formula, space group, case, theory, result
orthorhombic HfMoAl(011), Imma, -, r²SCAN, surface energy 2.4 J/m2
monoclinic TbSb₃S₆, P2₁/m, -, r²SCAN+rVV10, density 4.87 g/cm³; energy above competing phases 3 meV/atom
orthorhombic MgSn₂O₅, Cmcm, -, DD-r²SCANH with spin-orbit coupling, calculated band gap 5.0 eV
rhombohedral Ca₈In₁₆O₃₁Te, R3m, spin-paired calculation, r²SCANh, formation energy -2.2 eV/atom